First-principles data

Mg2Al2Se5 [No. 164], external pressure of 2 GPa by r²SCAN+D3(BJ) → hole mass (harmonic mean over directions) 0.680 m_e
BaSnV2O8 [No. 164] by TASK (remark: doubtful) → hole mass (harmonic mean over directions) 2.109 m_e
Kr [No. 194], uniaxial strain ∥ [1-100]: -1% by HSE06+D3 (remark: doubtful: two programs disagree under rVV10) → hole mass (harmonic mean over directions) 3.068 m_e
C16H6S6 [No. 15] by r²SCAN+D3(BJ)-ATM → hole mass (harmonic mean over directions) 1.335 m_e
NiCo2HfO6 [R3], +0.8% biaxial strain in the (0001) plane by hybrid DFT (HSE06) (remark: doubtful) → hole mass (harmonic mean over directions) 6.127 m_e
SiO2 [No. 182], uniaxially strained by -2.4% along [11-20], zero transverse strain by hybrid DFT (HSE06) (remark: doubtful: the cells may differ in a second way, such as a distortion that only some of them made, so their differences needn't come from the stated change) → hole mass (harmonic mean over directions) 1.879 m_e, energy relative to the unstrained cell 1.807 meV/atom, uniaxial stress, positive in tension -1.411 GPa
anticotunnite Li2O, uniaxially strained by +1.5% along [001], zero transverse strain by r²SCAN-L (remark: doubtful) → hole mass (harmonic mean over directions) 1.619 m_e
α-O [C2/m], -4.5% biaxial strain in the (100) plane by rVV10 (remark: doubtful) → hole mass (harmonic mean over directions) 4.270 m_e
ScGaNb2O8 [No. 2], biaxially strained by +3% in the (010) plane by DFT (r2SCAN) → hole mass (harmonic mean over directions) 2.027 m_e, energy relative to the unstrained cell 20.77 meV/atom, mean in-plane stress, positive in tension 10.00 GPa
TiO2 [No. 180] by rev-vdW-DF2 (remark: doubtful) → hole mass (harmonic mean over directions) 1.662 m_e [experiment: TiO2 (anatase, I41/amd): hole mass = 0.8 m_e (298 K)]
C6H4ClNO2 [No. 2], external pressure of 3 GPa by rVV10 → hole mass (harmonic mean over directions) 2.445 m_e
KBiSTe [No. 160] by DFT (PBEsol) (remark: doubtful) → hole mass (harmonic mean over directions) 0.339 m_e
Sr2SOCl2 [No. 5] by r²SCAN+D3(BJ) (remark: doubtful) → hole mass (harmonic mean over directions) 1.998 m_e
PSF3 [No. 31], external pressure of 8 GPa by AK13 → hole mass (harmonic mean over directions) 2.051 m_e
zircon-type GdVO4 by DFT (PBEsol) (remark: doubtful) → hole mass (harmonic mean over directions) 5.366 m_e
CsBiH [C2/m] by DFT (r2SCAN) (remark: doubtful: the gap is so narrow that the bands may be inverted) → hole mass (harmonic mean over directions) 0.404 m_e
Cs2H2Te [No. 15] by hybrid DFT (HSE06) (remark: doubtful) → hole mass (harmonic mean over directions) 2.322 m_e
C6H4ClN3 [No. 2] by rVV10 (remark: doubtful) → hole mass (harmonic mean over directions) 4.204 m_e
Na2AgTlF6 [No. 146], external pressure of 7.5 GPa by DFT (PBEsol) (remark: doubtful) → hole mass (harmonic mean over directions) 8.436 m_e
Sr2TaNbN2O4 [No. 103], external pressure of 7.5 GPa by DFT (r2SCAN) → hole mass (harmonic mean over directions) 0.492 m_e
C14H8Se2 [P21/c], +2% biaxial strain in the (100) plane by r²SCAN+D3(BJ) → hole mass (harmonic mean over directions) 3.058 m_e
Ga4AlAsP4 [No. 44] by DFT (PBEsol) → hole mass (harmonic mean over directions) 0.222 m_e
Ag2ZnSiSe2Te2 [No. 5], uniaxial strain ∥ [100]: -1% by DFT (PBEsol) (remark: doubtful: the gap is so narrow that the bands may be inverted) → hole mass (harmonic mean over directions) 0.412 m_e
LiTcO4 [No. 63] by BLYP → hole mass (harmonic mean over directions) 3.213 m_e
Sn2CdO2I2 [No. 12] by rVV10 → hole mass (harmonic mean over directions) 0.966 m_e, shear modulus (Hill average) 14.09 GPa, Young's modulus (Hill average) 36.46 GPa, Poisson's ratio (Hill average) 0.294
C10H10F6IN2P [No. 12], biaxially strained by -1.5% in the (100) plane by DFT (LDA) (remark: doubtful) → hole mass (harmonic mean over directions) 1.681 m_e
Ge4Se3Te [No. 6], uniaxial strain ∥ [010]: +1.6% by r²SCAN+rVV10 → hole mass (harmonic mean over directions) 0.352 m_e, energy relative to the unstrained cell 1.041 meV/atom, uniaxial stress, positive in tension 0.793 GPa
LaCuOSe [No. 129] by DFT (r2SCAN) → hole mass (harmonic mean over directions) 0.675 m_e [experiment: LaCuOSe (P4/nmm): hole mass = 1.6 m_e (1.7e+21 carriers per cm³, 298 K, Mg-doped, degenerate p-type, epitaxial film, free-carrier absorption)]
Br [No. 57] by SCAN+rVV10 (remark: doubtful) → hole mass (harmonic mean over directions) 1.974 m_e
YGaO3 [No. 99] by vdW-DF (remark: doubtful) → hole mass (harmonic mean over directions) 1.013 m_e
GaNbO4 [No. 12], uniaxial strain ∥ [100]: -0.75% by DFT (PBEsol) (remark: doubtful) → hole mass (harmonic mean over directions) 2.347 m_e
Zn2Pb5S5Se2 [Cm] by DFT (r2SCAN) → hole mass (harmonic mean over directions) 0.635 m_e